Cu [Fm-3m], Ru-S pair (Ru on Cu's site and S on Cu's site), 108-site supercell
functional: DFT (r2SCAN)
remark: not checked against measurements; only an order of magnitude, with no vibrational entropy
common logarithm of the equilibrium pair formation constant at 100 °C (pairs over the product of unbound solutes, each normalised per host atom, at infinite dilution): 3.7
common logarithm of the equilibrium pair formation constant at 400 °C (pairs over the product of unbound solutes, each normalised per host atom, at infinite dilution): 2.6